First-principles data

Q: What does HSEsol give for a neutral vacant platinum site (VPt) in TiPtAu [I4mm, No. 107] (27-atom cell) (remark: doubtful: the average over energy may be far from the value at the Fermi level itself, and can even change the other way)?
A: The density of electronic states g(E) within roughly 0.4 eV on either side of the Fermi level is 0.308 states/eV per atom.

Task: estimate the DFT-HSE06 result for a neutral vacant platinum site (VPt) (site 3 of 4) in Pt$_9$Sn$_2$Bi [P4/mmm, No. 123] (24-atom cell).
Answer: density of electronic states g(E) within roughly 0.4 eV on either side of the Fermi level 0.313 states/eV per atom

Q: What does r²SCAN+SOC give for a neutral vacant gallium site (Va$_{\mathrm{Ga}}$) (site 1 of 2) in V$_{12}$Ga$_3$Sn [Pmmm, No. 47] (32-atom cell)?
A: The density of electronic states g(E) within roughly 0.4 eV on either side of the Fermi level is 1.238 states/eV per atom.

Task: estimate the r²SCAN+SOC result for a neutral vacant tungsten site (VW) (next to 6 Se) in TaW$_3$Se$_6$Te$_2$ [P-6m2, No. 187] (36-atom cell).
Answer: density of electronic states g(E) within roughly 0.4 eV on either side of the Fermi level 0.475 states/eV per atom

Q: What does optB88-vdW give for a substitutional antimony impurity at the tellurium site (SbTe) (site 2 of 4) in TaWS$_2$Te$_2$ [P3m1, No. 156] (1 in 12) (remark: doubtful: the average over energy may be far from the value at the Fermi level itself, and can even change the other way)?
A: The density of electronic states g(E) within roughly 0.4 eV on either side of the Fermi level is 0.497 states/eV per atom.

Task: estimate the DFT-r2SCAN result for the neutral tantalum self-interstitial (Ta$_{\mathrm{i}}$) in Ta$_2$Nb$_2$MoP$_5$ [P-6m2, No. 187] (30-atom cell).
Answer: density of electronic states g(E) within roughly 0.4 eV on either side of the Fermi level 0.356 states/eV per atom

Q: What does DFT-PBEsol give for Ti2PdSi2 [C2/m]?
A: The density of electronic states g(E) within roughly 0.4 eV on either side of the Fermi level is 0.612 states/eV per atom.

Task: estimate the AM05 result for a substitutional hafnium impurity at the calcium site (HfCa) in CaPt$_4$Si$_2$ [P4$_2$/mnm, No. 136] (1 in 4).
Answer: density of electronic states g(E) within roughly 0.4 eV on either side of the Fermi level 0.429 states/eV per atom

Q: What does DFT-PBEsol give for the (0001) surface of Ni2Se3 [R-3c] (5.2 Å film)?
A: The density of electronic states g(E) within roughly 0.4 eV on either side of the Fermi level is 0.843 states/eV per atom, the spin polarization near the Fermi level is -14.44 % and the max. atomic spin moment m$_s$ is 0.677 μ_B.

Task: estimate the DFT (LDA) result for Sn substituting for Ga in LaCu2GaGe [I4mm] (1 in 5).
Answer: density of electronic states g(E) within roughly 0.4 eV on either side of the Fermi level 0.360 states/eV per atom

Q: What does rVV10 give for Au$_4$Ga$_3$Sn$_3$ [P3m1, No. 156] (remark: doubtful)?
A: The density of electronic states g(E) within roughly 0.4 eV on either side of the Fermi level is 0.363 states/eV per atom.

Q: What does DFT-r2SCAN give for Fe$_2$Pt$_3$Ni$_3$ [F222, No. 22]?
A: The density of electronic states g(E) within roughly 0.4 eV on either side of the Fermi level is 0.634 states/eV per atom, the spin polarization near the Fermi level is -57.57 % and the max. atomic spin moment m$_s$ is 3.425 μ_B.

Q: What does MS1 give for Pt2S3 [R-3m]?
A: The density of electronic states g(E) within roughly 0.4 eV on either side of the Fermi level is 0.215 states/eV per atom.

Q: What does optPBE-vdW give for a neutral vacant zinc site (VZn) (site 1 of 2) in PdZn$_3$ [I4/mmm, No. 139] (36-atom cell)?
A: The density of electronic states g(E) within roughly 0.4 eV on either side of the Fermi level is 0.263 states/eV per atom.

Q: What does r²SCAN+rVV10 give for a substitutional silver impurity at the gold site (AgAu) (14-fold site) in Ca$_4$Au$_3$Sb [I4/mmm, No. 139] (1 in 12)?
A: The density of electronic states g(E) within roughly 0.4 eV on either side of the Fermi level is 0.431 states/eV per atom.

Task: estimate the DFT-r2SCAN result for ordered ZrIrGa$_{0.5}$Al$_{0.5}$ [Amm2, No. 38].
Answer: density of electronic states g(E) within roughly 0.4 eV on either side of the Fermi level 0.603 states/eV per atom

Q: What does DFT-HSE06 give for a neutral silicon-on-gallium antisite defect (SiGa) (4-fold site) in Ba$_5$Ga$_5$Si [P-6m2, No. 187] (33-atom cell)?
A: The density of electronic states g(E) within roughly 0.4 eV on either side of the Fermi level is 0.281 states/eV per atom.

Task: estimate the HSE12s result for Y$_2$Pd$_5$Si$_2$ [P4/mmm, No. 123].
Answer: density of electronic states g(E) within roughly 0.4 eV on either side of the Fermi level 0.261 states/eV per atom

Q: What does r²SCAN+SOC give for Zr substituting for Hf in HfCu4Zn [F-43m] (1 in 4)?
A: The density of electronic states g(E) within roughly 0.4 eV on either side of the Fermi level is 0.280 states/eV per atom.

Q: What does DFT-r2SCAN give for a substitutional chlorine impurity at the tellurium site (ClTe) (next to 6 Te) in PbTe$_3$ [P4/nmm, No. 129] (1 in 24)?
A: The density of electronic states g(E) within roughly 0.4 eV on either side of the Fermi level is 0.420 states/eV per atom.

Task: estimate the HISS result for Chevrel-phase YMo$_6$Se$_8$.
Answer: density of electronic states g(E) within roughly 0.4 eV on either side of the Fermi level 0.261 states/eV per atom

Task: estimate the r²SCAN+rVV10 result for alpha′-Ag$_3$In (remark: doubtful).
Answer: density of electronic states g(E) within roughly 0.4 eV on either side of the Fermi level 0.302 states/eV per atom

Q: What does v2-sregTM give for a substitutional lead impurity at the germanium site (PbGe) (6-fold site) in U$_3$Cu$_4$Ge$_4$ [C2/m, No. 12] (1 in 12)?
A: The density of electronic states g(E) within roughly 0.4 eV on either side of the Fermi level is 0.892 states/eV per atom, the spin polarization near the Fermi level is 68.13 %, the total magnetic moment per cell is 22.44 μ_B and the max. atomic spin moment m$_s$ is 2.350 μ_B.

Task: estimate the rev-vdW-DF2 result for HfTi4C2N3 [C2/m].
Answer: density of electronic states g(E) within roughly 0.4 eV on either side of the Fermi level 0.332 states/eV per atom

Task: estimate the r²SCAN+rVV10 result for a neutral chromium-on-zirconium antisite defect (CrZr) (site 3 of 3) in Zr$_6$CrN$_7$ [R-3m, No. 166] (42-atom cell).
Answer: density of electronic states g(E) within roughly 0.4 eV on either side of the Fermi level 0.308 states/eV per atom, spin polarization near the Fermi level 0.04 % and max. atomic spin moment m$_s$ 2.498 μ_B

Q: What does DFT-HSE06 give for a neutral vacant gallium site (VGa) (next to 2 Ca, 8 Ga and 2 Ni) in CaNiGa$_4$ [Pmma, No. 51] (24-atom cell)?
A: The density of electronic states g(E) within roughly 0.4 eV on either side of the Fermi level is 0.203 states/eV per atom.

Task: estimate the DFT-HSE06 result for a neutral Pd-on-In antisite in MnPd6In [P4/mmm] (32-atom cell).
Answer: density of electronic states g(E) within roughly 0.4 eV on either side of the Fermi level 0.513 states/eV per atom, spin polarization near the Fermi level -34.45 %, total magnetic moment per cell 21.96 μ_B and max. atomic spin moment m$_s$ 4.465 μ_B

Q: What does DFT-PBEsol give for a substitutional yttrium impurity at the calcium site (YCa) (site 1 of 2) in ordered CaIn$_{0.5}$Ga$_{0.5}$N [P4mm, No. 99] (1 in 8) (remark: doubtful)?
A: The density of electronic states g(E) within roughly 0.4 eV on either side of the Fermi level is 0.109 states/eV per atom.

Q: What does DFT-r2SCAN give for a substitutional hafnium impurity at the scandium site (HfSc) (site 2 of 2) in Sc$_4$ZnC$_2$Bi [P-6m2, No. 187] (1 in 16)?
A: The density of electronic states g(E) within roughly 0.4 eV on either side of the Fermi level is 0.531 states/eV per atom.

Task: estimate the DFT-HSE06 result for a substitutional tin impurity at the titanium site (SnTi) (site 3 of 4) in Hf$_3$Ti$_4$CN$_6$ [R3m, No. 160] (25% Sn).
Answer: density of electronic states g(E) within roughly 0.4 eV on either side of the Fermi level 0.200 states/eV per atom

Task: estimate the DFT-r2SCAN result for Tl$_2$CuCl$_2$Br$_2$ [I4/mmm, No. 139].
Answer: density of electronic states g(E) within roughly 0.4 eV on either side of the Fermi level 0.367 states/eV per atom

Task: estimate the SOGGA11 result for a neutral aluminum-on-barium antisite defect (AlBa) in BaAu$_2$GaAl [I-4m2, No. 119] (25-atom cell).
Answer: density of electronic states g(E) within roughly 0.4 eV on either side of the Fermi level 0.463 states/eV per atom